Calculated properties

Compound  Space group  System  Functional  Remark  Result
AlGaSb₂  P4̄m2  N at an interstitial site, an ordered alloy  r2SCAN+rVV10  the spin is unsure; a lower state may be missing  number of singly occupied orbitals in the +1 charge state 0.0; number of singly occupied orbitals in the 0 charge state 1; number of singly occupied orbitals in the -1 charge state 0.0; N site-projected magnetic moment inside the PAW augmentation sphere, defect charge 0 0.03 μ_B
amorphous InZnO_x (In/Zn = 1/1)  -  O atom (bonded to 3 In and 1 Zn; 2.87 Å from the defect) at an O vacancy with one H 4.1 Å away (charge -1; as H on metal; the missing O was bonded to 2 In and 2 Zn; the metals nearest to the vacant site are Zn at 1.6 Å, In at 1.8 Å, In at 2.5 Å, In at 3.1 Å and Zn at 3.3 Å)  r²SCAN  not checked against measurements; a learned potential made the glass; metals trap two of the electrons, and in HSE06 such forms are almost never as stable as charge +1; without the cell's charged background, about 0.2 eV higher per unit of positive charge; with the core hole its sign may differ  initial-state contribution to the O 1s binding energy shift from the average over O atoms in the defect-free film -0.31 eV; O 1s binding energy shift in the initial-state approximation, relative to the same atom without the defect 0.04 eV
near-interface V_O in a HfO₂/SiO₂/Si(001) heterostructure  -  1.7 Å into the amorphous SiO2 from interface 3, the second interface of SiO2 with HfO2, at a site bonded to 2 Si  HSE  one site in one model  total spin magnetic moment (q = +1) 1 μ_B; shortest Si-Si distance across the vacancy in charge state +1 3.84 Å; maximum Hirshfeld spin moment on a single atom (Si), charge state +1 0.62 μ_B
regular silicon–oxygen bond near the interface of HfO₂/SiO₂ on Si₀.₇₅Ge₀.₂₅(001) strained to silicon  -  1.7 Å into the amorphous SiO2 from interface 1, the upper (001) face of Si0.75Ge0.25 against SiO2, total charge 0, reaction: among the atoms of Si-O + H2O, a step that breaks Hf-O and O-H and forms O-H and Si-O  RPBE + transition-state theory with a kT/h prefactor  one path at one site in one model; a more direct path may be much lower; an end point may not be fully relaxed; not checked against measurements  log₁₀ of the forward reaction rate (s⁻¹) including zero-point energy at 125 °C -21.5; log₁₀ of the forward reaction rate (s⁻¹) including zero-point energy at 400 °C -7.2; log10(k_rev/s⁻¹) with zero-point energy correction at 125 °C 7.7; log10(k_rev/s⁻¹) with zero-point energy correction at 400 °C 10.1
substitutionally doped TiO₂ (α-PbO₂ prototype, 16 formula units) with Y occupying 1 of the Ti sites and Cl occupying 1 of the O sites  -  lowest arrangement found, stress-free, space group P1  HSE06 on r2SCAN+rVV10 geometries  not checked against measurements; the α-PbO2-type cell is partly reconstructed; the α-PbO2-type cell's phonons weren't tested  calculated band-gap energy 4.24 eV
silanol-terminated SiO₂(101) in the α-cristobalite structure, α_OH = 4.9 OH/nm² (single silanols only)  -  reaction O-AlEt2* + OH → O-AlEt(OH)* + Et (ligand's substitution by a radical; following O-H* + AlEt3 → O-AlEt2* + C2H6; the grafted Al is bonded to one O and one OH of the surface), 1.63 nm² cell  rev-vdW-DF2//r2SCAN+rVV10  not checked against measurements; the surface has already gained unpaired spins  adsorption energy before reaction (negative if bound) -2.88 eV
wurtzite GaN with Be on 25% of the cation sites and Zr on 25% of the cation sites  -  stress-free, one quasi-random Ga24Be12Zr12N48 cell  DFT-LDA  not checked against measurements  stiffened longitudinal acoustic velocity along c 7.07 km s⁻¹
amorphous oxide with a metal composition of In:Ga:Zn = 2:1:2  -  In atom (bonded to 5 O; 3.76 Å from the defect) at an O vacancy (charge 0; the missing O was bonded to 1 In, 1 Ga and 1 Zn; nearest metals Ga at 1.6 Å, In at 1.6 Å, Zn at 2.0 Å, In at 3.3 Å and Zn at 3.4 Å)  r²SCAN  such values missed their lab check, which had only other elements; a learned potential made the glass  QCC C_Q for In-115 -157 MHz; EFG asymmetry parameter η 0.28
adsorbed Rh monomer at a type-B step (triangular microfacet) on Ag(111)  -  -  GGA-PBEsol  the same calculation in r2SCAN+rVV10 missed its lab check on barriers; the adatom is metastable, as it's lower once it enters or rearranges the surface  activation energy for adatom hopping on the upper terrace 0.040 eV; migration barrier along the step bottom, by hopping 0.485 eV; step-edge crossing barrier for a downward hop, referenced to the adatom at the upper edge 0.894 eV; Ehrlich–Schwoebel barrier for hopping (step-descent saddle energy minus terrace saddle energy) 0.770 eV; step-edge exchange barrier for downward transport, referenced to the adatom at the upper edge 0.008 eV; ESB for descent by exchange (descent transition state relative to terrace transition state) -0.116 eV
Ti-doped 3C-SiC (F-43m) with 3.12% of the C sites substituted (1.5×10²¹ cm⁻³)  -  periodic array of neutral dopants, at the undoped r2SCAN lattice, site symmetry 3m, no spin-orbit coupling  HSE06 on r2SCAN geometries  not checked against measurements  calculated mean energy of the third-lowest impurity band in the gap (above the valence band edge) 2.03 eV; calculated bottom of the third-lowest impurity band in the gap (above the valence band edge) 1.68 eV; calculated top of the third-lowest impurity band in the gap (above the valence band edge) 2.10 eV; filling of the third-lowest impurity band in the gap 100 %; share on Ti of the third-lowest impurity band in the gap 43 %; share on Ti's neighbors of the third-lowest impurity band in the gap 23 %
HCOOH* dissociation to COOH* and H* on the Ru(0001) surface at a Cp precoverage of 1.9 nm⁻²  -  1.59 nm² cell  r2SCAN+rVV10//rev-vdW-DF2  not checked against measurements  ΔE of reaction with adsorbates at infinite separation -1.03 eV
Ta-site K in amorphous Ni₅₀Ta₅₀  -  mean over sites  r²SCAN  not checked against measurements; a learned potential made the glass; only 2 sites gave a value  substitutional formation energy referenced to bulk K and bulk Ta 5.62 eV
amorphous GaZnO_x (Ga/Zn = 2/1)  -  O atom (bonded to 2 Ga and 1 Zn; 3.74 Å from the defect) at interstitial H (charge -1; as a hydroxyl; nearest metals Ga at 2.4 Å, Ga at 2.4 Å, Ga at 2.6 Å, Ga at 2.9 Å and Ga at 3.0 Å)  r²SCAN  such values missed their lab check; a learned potential made the glass; metals trap two of the electrons; includes a lasting rearrangement of the glass  ¹⁷O quadrupole coupling C_Q (eQV_zz/h) 5.69 MHz; EFG asymmetry parameter η 0.70
clean (110) surface of InP  -  etch step (*Br)(*P)InBr2 → the surface without it + InBr3(g) (InBr3 leaving; once the site has reacted with 3 Br2), 1.47 nm² cell  rev-vdW-DF2//r2SCAN+rVV10  not checked against measurements  energy change of reaction through to fully separated products 1.31 eV; desorption energy (E_des) of the gas-phase product 1.70 eV
GaN (112̄0) surface, otherwise clean  -  reaction NH3(g) + C2H5* → NH2* + C2H6(g) (exchange with a surface group; the molecule's H atom bonds to the surface group's C atom, and the rest of the molecule stays on the surface) at a surface Ga atom, a neighbouring N bears H, 1.14 nm² cell  rev-vdW-DF2//r2SCAN+rVV10  not checked against measurements  adsorption energy before reaction (negative if bound) -1.75 eV; reaction energy from separated reactants to separated products 0.22 eV; E_rxn at the most stable site found (separated products vs. separated reactants) -0.55 eV; reaction energy to the adsorbed product state, referenced to the separated reactants, before desorption -0.08 eV
(001)-oriented anatase TiO₂ after surface hydroxylation (4.7 × 10¹⁴ terminal OH groups/cm²)  -  Zr atom (in C6H18N3Zr; bonded to 3 N, and to 3 O of the surface) of the adsorbed product of the step O-H* + Zr(NMe2)4 → O-Zr(NMe2)3* + HNMe2, coverage 0.78 per nm²  r2SCAN ΔSCF on r2SCAN+rVV10 geometries  its lab check passed, but had no case like this; the real surface's full reconstruction is left out; its calibration, in a metal, may not carry over; the product may have lower forms; less sure for a transition metal in a compound  Zr 3d5/2 BE (vs. E_vac of the adsorbate-free surface, one-point calibration to experiment) 186.63 eV